First-principles data

orthorhombic CoNi4Au3 (Cmmm) / EAM (force field) / lowest zone-centre optic mode frequency (negative when imaginary) 60.72 cm-1
orthorhombic Y4RhTe3 (Cmmm) / SevenNet-l3i5 (machine-learned potential) / lowest zone-centre optic mode frequency (negative when imaginary) 15.66 cm-1